At the r²SCAN level, a Zn atom (bonded to 4 O; 2.74 Å from the defect) at interstitial H (charge -1; as H on metal; nearest metals In at 1.8 Å, Zn at 2.3 Å, Zn at 2.7 Å, Zn at 2.9 Å and Zn at 3.0 Å) in non-crystalline In-Zn oxide of metal composition In:Zn = 1:1 (remark: such values missed their lab check; a learned potential made the glass; usually not the lowest form at this charge; includes a lasting rearrangement of the glass) shows a nuclear quadrupole coupling constant C_Q of ⁶⁷Zn of 13.8 MHz and an EFG asymmetry parameter η of 0.75.
According to r2SCAN ΔSCF on r2SCAN+rVV10 geometries, an O atom (in C3H9O3Si; bonded to O and C; accepting an H bond from O) of the adsorbed product of the step O-SiMe3* + O3 → O-SiMe2(OOOMe)* (earlier: SiMe3(NMe2) binds at O-H and loses NMe2 as HNMe2) on SiO2(101) (α-cristobalite, single SiOH: 4.9 nm⁻²) (0.61 nm⁻² coverage) (remark: its lab check passed, but had no case like this; the product may have lower forms) has an O 1s initial-state shift vs. the substrate line of 2.57 eV.
At the rev-vdW-DF2 level, the elementary step CH3OH* → CH2OH* + H* on EtCp-covered Ru(0001) (1.9 EtCp nm⁻²) (surface cell area 1.59 nm²) shows a r(C···H) of the scissile bond in the transition structure of 1.47 Å, a ν_imag of the transition state (magnitude, slab frozen) of 958 cm⁻¹, a Q_ads^TS (Bader, net) of -0.21 e and a zero-point energy contribution to the forward activation barrier of -0.15 eV.
According to rev-vdW-DF2//r2SCAN+rVV10, adsorption system of SiH2I2 on hydroxylated Y2O3(111) (bixbyite), 3.1 bridging OH nm^-2 (undissociated, 0.52 molecules/nm²) (remark: not checked against measurements; at best metastable, as a reacted form is lower in r2SCAN+rVV10) has an E_slab+ads − E_slab − E_ads,free of -1.57 eV.